crystal  case  theory  remark  ¹⁷O C_Q [MHz]  electric-field-gradient (EFG) asymmetry η
amorphous In-Ga-Zn oxide (In:Ga:Zn = 3:2:1)  O atom (bonded to 2 In and 1 Ga; 3.57 Å from the defect) at an O vacancy (charge +2; the missing O was bonded to 2 In and 1 Ga; nearest metals Ga at 2.1 Å, In at 2.4 Å, In at 2.4 Å, In at 3.5 Å and Ga at 3.7 Å)  r2SCAN  such values missed their lab check; a learned potential made the glass  2.96  0.79
amorphous In-Zn oxide (In:Zn = 1:5)  O atom (bonded to 4 Zn; 2.59 Å from the defect) at an O vacancy holding one H (charge +1; as H on metal; the missing O was bonded to 4 Zn; nearest metals Zn at 1.9 Å, Zn at 2.0 Å, Zn at 2.2 Å, Zn at 2.3 Å and Zn at 2.7 Å)  r2SCAN  such values missed their lab check; a learned potential made the glass  -2.93  0.75